Computed values

compound	symmetry	functional	heat of formation [eV atom⁻¹]
La-Rh-Al compound La2Rh3Al	#166	DFT (r2SCAN)	-0.89